Simulation summary

## Co4Ni3Pd2Pt (P4mm), under an applied pressure of 20 GPa
PBEsol+SOC results
calculated bandgap energy: 0.00 eV

## BaF6PbSr (Imm2), -1% [100] uniaxial strain
DFT (r2SCAN) results
calculated minimum direct energy gap: 5.762 eV

## Al3CuNiPt3 (I4mm), ε_biax = +2% in the (100) plane
mBEEF results
DOS near EF (about ±0.4 eV): 0.441 states/eV per atom

## AuFeIBr3 (P1)
rev-vdW-DF2 results
highest spin moment of any atom: 3.505 Bohr magnetons

## HfIn2O7Si (Cm), -0.8% [001] uniaxial strain
PET-OMAD-S (machine-learned potential) results
V/N: 13.5 Å³ per atom

## MoO4Zn2 (C2/c), -1.2% [010] uniaxial strain
hybrid DFT (HSE06) results
calculated bandgap energy: 1.10 eV

## Mo2V2C3 (R3m)
PET-OMAD-S (machine-learned potential) results
Hill-averaged shear modulus GH: 117.0 GPa
Hill-averaged Young's modulus: 307.4 GPa
C11: 454.5 GPa
C12: 159.4 GPa
C13: 199.3 GPa
C33: 451.2 GPa

## ordered SbGaS0.5Te2.5 (Cm)
DFT (PBEsol) results
V/N: 33.0 Å³ per atom